Al4Au3Ba2Cu in P-4m2, #115 was studied in r²SCAN, where its E_form equals -0.53 eV atom⁻¹.
BCaCu2S4 in I-42m, #121 was studied in r²SCAN, where its E_form equals -0.89 eV atom⁻¹.
Within r²SCAN, BaSiH6 in R-3m is found to have an E_form of -0.30 eV atom⁻¹.
Within r2SCAN+rVV10, Br6In3NaTl2 in C2/m, #12 is found to have an E_form of -0.94 eV atom⁻¹.
Ir3NiY2 in R-3m, #166 was studied in r²SCAN, where its E_form equals -0.79 eV atom⁻¹.
C7H14ClN10NdO6 in P-1, #2 was studied in r2SCAN+rVV10, where its E_form equals -0.58 eV atom⁻¹.
Within r²SCAN, Ba2Au3Sn in Imm2 is found to have an E_form of -0.76 eV atom⁻¹.
Within r2SCAN+rVV10, As3K5Pb3 in Pnma, #62 is found to have an E_form of -0.49 eV atom⁻¹.
Ag2FeGeS4 in I-42m, #121 was studied in r²SCAN, where its E_form equals -0.36 eV atom⁻¹.
Within r²SCAN, AgAl2Au2La in P-3m1, #164 is found to have an E_form of -0.62 eV atom⁻¹.
Ti2CoNi5 in Pbam was studied in r²SCAN, where its E_form equals -0.40 eV atom⁻¹.
AgCrO4 in P21/c was studied in r²SCAN, where its E_form equals -1.21 eV atom⁻¹.
Within r2SCAN+rVV10, Ca2InLaN in P4/mmm, #123 is found to have an E_form of -0.93 eV atom⁻¹.
Within r2SCAN+U+rVV10, Rb3Hg2NiCl9 in P-3m1 is found to have an E_form of -1.42 eV atom⁻¹.
BiCl6CoNa in P-31c, #163 was studied in r2SCAN+U+rVV10, where its E_form equals -1.32 eV atom⁻¹.
CuNY2 in Cmcm, #63 was studied in r²SCAN, where its E_form equals -0.99 eV atom⁻¹.